Computed values

| Formula | Symmetry | System | Functional | Result |
|---|---|---|---|---|
| tetragonal ordered Ta0.8Nb0.2Mo | P4/mmm | +0.75% shear strain between [100] and [001] | SevenNet-l3i5 (machine-learned potential) | strain energy Es 0.156 meV/atom; shear component of the stress tensor 0.392 GPa |
| ordered Hf0.5Zr0.5STe | - | ultrathin sheet, +1.5% uniaxial strain in its plane, at right angles to a shortest lattice vector | GGA-PBEsol | strain energy Es 1.639 meV/atom; 2D uniaxial stress σ (positive in tension) 0.920 N/m |
| orthorhombic ordered In0.4Al0.6P0.2As0.8 | Imm2 | +3% biaxial strain in the (001) plane, other dimensions held | MACE-MPA-0+D3(BJ) (machine-learned potential) | strain energy Es 20.83 meV/atom; mean in-plane stress σ∥ (positive = tensile) 4.262 GPa |
| orthorhombic SiSe2 | Ibam | +3% biaxial strain in the (001) plane | r2SCAN+D3(BJ) | strain energy Es 3.037 meV/atom; mean in-plane stress σ∥ (positive = tensile) 0.569 GPa |